First-principles data

Task: estimate the ωB97M-V/SMD//B3LYP-D4 result for aqueous Si–N cleavage of the Si(NHSiH₃)₂F-NHSiH₃ cluster model of SiN_x with water as the reactant and H₂SO₄ as the promoter (3 further explicit waters, etchant at 1 mol/L, its parts already together, associative path) (remark: this method missed its lab check).
Answer: ΔG‡ of the Si-N bond-breaking transition state TS6 with respect to the separated reactants at 25 °C 14.7 kJ mol⁻¹ and Gibbs free energy of the product complex relative to the separated reactants at 25 °C -42.1 kJ mol⁻¹

Q: What does ωB97M-V/C-PCM//B3LYP-D4 give for aqueous Si–N cleavage of the Si(NH₂)₃-NHSiH₃ cluster model of SiN_x with water as the reactant and H₂SO₄ as the promoter (3 further explicit waters, etchant at 1 mol/L, its parts already together, associative path) (remark: this method missed its lab check; the vibrations don't confirm a saddle)?
A: The Gibbs energy of the sixth transition state relative to the separated reactants (H transfer, 25 °C) is -92.3 kJ/mol.

Task: estimate the LC-ωPBE-D3(BJ)/SMD//B3LYP-D4 result for the aqueous cleavage of the Si-N bond of SiH2(NH2)-NHSiH3 (a cluster model of hydrogen-rich nitride or polysilazane) by water (helped by H3PO4) (3 further explicit waters, etchant at 1 mol/L, associative path) (remark: this method missed its lab check; no saddle was found, so a constrained structure stands in for it).
Answer: ΔG‡ of the Si-N bond-breaking transition state TS6 with respect to the separated reactants at 25 °C -8.5 kJ mol⁻¹